First-principles data

formula, symmetry, case, theory, result
Ga8Te5Se3, "Pm, no. 6", "Pm ordered phase, 36% dissimilar pairs", HSE06+D3, lattice constant a 6.851 Å; lattice constant b 3.963 Å; lattice constant c 16.90 Å; density 5.184 g/cm³; mean distance to the nearest neighbour 2.516 Å; β of the conventional cell 89.94 °
MnAl2SnO6, "R3, no. 146", -, DFT-r2SCAN, volume 10.0 Å³ per atom
TiRh4Zn2Ge, "P4/mmm, no. 123", "P4/mmm ordered phase, 67% dissimilar pairs", DFT-r2SCAN, volume 13.6 Å³ per atom
ScAuAl, "P-62m, no. 189", cell parameters taken from ScAuIn, optPBE-vdW, density of states within about 0.2 eV of the Fermi level 0.399 states/eV per atom